Computed values

Q: What does PBEsol ΔSCF on r2SCAN+rVV10 geometries give for an F atom (bonded to Hf) of intact adsorbed HfF4 on pristine W(110) (coverage 0.88 × 10¹⁴ cm⁻²) (remark: its lab check passed, but had no case like this)?
A: The core-level F 1s binding energy (from the Fermi level, calibrated to one measured line) is 684.60 eV.

Task: estimate the PBEsol ΔSCF on r2SCAN+rVV10 geometries result for an F atom (in C4F4; bonded to C; F-C 1.37 Å; one of 2 alike) of reacted hexafluorobutadiene (split into 2 × F (on Al) and C4F4 (on Al and Ni)) on clean (110)-oriented NiAl surface (coverage 1.08 × 10¹⁴ cm⁻²) (remark: its lab check passed, but had no case like this; other products may be lower).
Answer: core-level F 1s binding energy (from the Fermi level, calibrated to one measured line) 685.70 eV

Task: estimate the r2SCAN ΔSCF on r2SCAN+rVV10 geometries result for an F atom (in C2F3O2; bonded to C; one of 3 alike) of the adsorbed product of the step OH* + CF3COOH → O2CCF3* + H2O on α-cristobalite SiO2(101) with 4.9 single silanols per nm² (coverage 0.61 per nm²) (remark: its lab check passed, but had no case like this; the product may have lower forms).
Answer: core-level F 1s binding energy (from the vacuum level of the adsorbate-free surface, calibrated to one measured line) 694.09 eV

Q: What does r2SCAN ΔSCF on r2SCAN+rVV10 geometries give for an F atom (in CF; bonded to C) of reacted CF2 (split into CF (on Mo) and F (on Mo)) on pristine Mo(110) (coverage 0.89 × 10¹⁴ cm⁻²) (remark: its lab check passed, but had no case like this; other products may be lower)?
A: The core-level F 1s binding energy (from the Fermi level, calibrated to one measured line) is 685.16 eV.